Calculated properties

Calculations on HgB2C8N8 [P-3m1, trigonal] with r²SCAN+SOC yield a spin-orbit-induced spin splitting in the valence band of 0.00 meV, a linear-in-k valence-band spin-splitting parameter of 0.00 eV Å, a spin splitting of the conduction band of 0.00 meV and a SOC-induced spin-splitting parameter α (conduction band) of 0.00 eV Å.

With r²SCAN+SOC, we obtain for Cs2CaCdI6 [P-3m1, trigonal] a spin-orbit-induced spin splitting in the valence band of 0.00 meV, a linear-in-k valence-band spin-splitting parameter of 0.00 eV Å, a spin splitting of the conduction band of 0.00 meV and a SOC-induced spin-splitting parameter α (conduction band) of 0.00 eV Å.

Calculations on LiTl4F5 [I4/m, tetragonal] with r²SCAN+SOC yield a spin-orbit-induced spin splitting in the valence band of 0.00 meV, a linear-in-k valence-band spin-splitting parameter of 0.00 eV Å, a spin splitting of the conduction band of 0.00 meV and a SOC-induced spin-splitting parameter α (conduction band) of 0.00 eV Å.

With r²SCAN+SOC, we obtain for CsHgScF6 [P312, trigonal] a spin-orbit-induced spin splitting in the valence band of 17 meV, a linear-in-k valence-band spin-splitting parameter of 0.06 eV Å and a spin splitting of the conduction band of 0.00 meV.

With r²SCAN+SOC, we obtain for CaPt(BO3)2 [R-3, rhombohedral] a spin-orbit-induced spin splitting in the valence band of 0.00 meV, a linear-in-k valence-band spin-splitting parameter of 0.00 eV Å, a spin splitting of the conduction band of 0.00 meV and a SOC-induced spin-splitting parameter α (conduction band) of 0.00 eV Å.

With r²SCAN+SOC, we obtain for KCN4HO5 [Cc] a spin-orbit-induced spin splitting in the valence band of 0.00 meV and a spin splitting of the conduction band of 0.00 meV.

With r²SCAN+SOC, we obtain for Ba2Se3S [P1, triclinic] a spin-orbit-induced spin splitting in the valence band of 1 meV and a spin splitting of the conduction band of 2 meV.

Calculations on Li2AcReN4 [Pmn21, orthorhombic] with r²SCAN+SOC yield a spin-orbit-induced spin splitting in the valence band of 3 meV, a linear-in-k valence-band spin-splitting parameter of 0.10 eV Å and a spin splitting of the conduction band of 31 meV.